{"formula": "NdHg(100)/Ba₂ZnN₂(001) stack", "xc": "r²SCAN+rVV10", "remark": "this method failed a lab check: work of separation", "work of separation [J/m²]": 1.56}
{"formula": "Fm-3m NbN(100) on Cm B4C(010)", "xc": "r²SCAN+rVV10 with HSE06 band edges", "remark": "this method failed a lab check: a barrier's change between two metals on one substrate", "electron barrier [eV]": 2.31, "hole barrier [eV]": 1.47}
{"formula": "C2/m TaSb2(001) on P63mc ZnO(11-20)", "xc": "r²SCAN+rVV10 with HSE06 band edges", "remark": "this method failed a lab check: a barrier's change between two metals on one substrate", "electron barrier [eV]": -0.03, "hole barrier [eV]": 2.55}
{"formula": "Zr₃Te(110)/Sr₂NBr(10-14) stack", "xc": "r²SCAN+rVV10", "remark": "this method failed a lab check: work of separation", "work of separation [J/m²]": 1.58}
{"formula": "WSi₂(001)/Lu₂O₃(100) stack", "xc": "r²SCAN+rVV10", "shortest distance across [Å]": 1.62, "interface dipole [eV]": 0.38}
{"formula": "Cu₃Au(111) on WSi₂(110) (molybdenum disilicide type)", "xc": "r²SCAN+rVV10", "work of separation [J/m²]": 3.06, "work of adhesion (at most twice the metal's surface energy) [J/m²]": 3.06, "contact angle [degrees]": 28, "spacing [Å]": 2.13}
{"formula": "W(110) on BaO-ended BaZrO3(001) (cubic perovskite structure)", "xc": "r²SCAN+rVV10", "remark": "the interface didn't stay intact; this method failed a lab check: a work of adhesion's change between two substrates", "work of separation [J/m²]": 1.03, "work of adhesion (at most twice the metal's surface energy) [J/m²]": 1.03, "contact angle [degrees]": 137}
{"formula": "AlInN₂(010) [wurtzite (10-10)]/SrCO₃(101) stack", "xc": "r²SCAN+rVV10", "work of separation [J/m²]": 0.85, "shortest distance across [Å]": 2.38, "interface dipole [eV]": 0.85}